DFT results

W(C2H4)Cl4(ads) on W(110) was studied in RPBE//rev-vdW-DF2 (remark: the same calculation in rev-vdW-DF2 missed its lab check; some starts fell apart, so it may be short-lived), where its formation energy referenced to solid W and gas-phase CH4, HCl and H2 equals -1.59 eV.

adsorbed CHC on Si/Ti-terminated Ti5Si3(0001) was studied in RPBE//rev-vdW-DF2 (remark: the same calculation in rev-vdW-DF2 missed its lab check; its magnetic state may differ from rev-vdW-DF2's; the program warned about an electronic state), where its formation energy relative to CH4(g) and H2(g) equals 1.67 eV.

Within RPBE//rev-vdW-DF2, SiClCH3(ads) on Ir(111) (remark: the same calculation in rev-vdW-DF2 missed its lab check) is found to have a reaction energy of formation from gaseous CH4, SiH4, HCl and H2 of -1.77 eV.

N(CH3)2 adsorbed on Si-terminated C49-TiSi2(021) (axes a < c < b) was studied in r2SCAN+rVV10//rev-vdW-DF2 (remark: the same calculation in rev-vdW-DF2 missed its lab check), where its formation energy referenced to gas-phase CH4, NH3 and H2 equals 0.82 eV.

SiH on the (110) surface of molybdenum precovered with 14.3 silicon atoms per nm² (1.12 nm² cell) was studied in r2SCAN+rVV10//rev-vdW-DF2 (remark: the same calculation in rev-vdW-DF2 missed its lab check on clean surfaces; the surface itself rearranges), where its formation energy relative to SiH4(g) and H2(g) equals -0.40 eV and its change in E_ads with respect to the pristine surface (positive = less strongly bound) equals 1.23 eV.

Within r2SCAN+rVV10//rev-vdW-DF2, PF(ads) on Rh(211) (remark: the same calculation in rev-vdW-DF2 missed its lab check; the slab's lower magnetic state isn't used) is found to have a formation energy referenced to gas-phase HF, PH3 and H2 of -3.74 eV.

Within HISS, interstitial hydrogen in amorphous indium gallium zinc oxide (In:Ga:Zn = 2:1:2) (mean over sites, Fermi level at the conduction band minimum, against ½H2) (remark: a learned potential made the glass; not checked against measurements) is found to have an energy of formation for charge state +1 of -0.66 eV and a formation energy of the defect with charge -1 (non-hydride configurations excluded at charge -1) of 0.79 eV.

Within rev-vdW-DF2, cyclo[C(CHC)CHCHCHCH] adsorbed on Ru(0001) precovered with 3.9 O per nm² (1.02 nm² cell) (remark: this method missed its lab check on clean surfaces; the layer rearranges into a higher form than its reference, and a lower one may exist) is found to have a formation energy relative to CH4(g) and H2(g) of 6.22 eV and a change in E_ads with respect to the pristine surface (positive = less strongly bound) of 0.67 eV.